First-principles data

crystal	system	functional	remark	pre-reaction adsorption energy (negative = energetically favorable) [eV]	ΔE_rxn (separated reactants → product) [eV]
otherwise passivated Si(001)-(2×1):Cl surface	reaction Si3H8(g) → SiH(SiH3)2* + H* (dissociative adsorption) at the two atoms of one dimer (bare Si and bare Si), periodic cell with a 2.36 nm² cross section	HSE06-D3(BJ)//r²SCAN+rVV10	not checked against measurements	-1.01	-2.75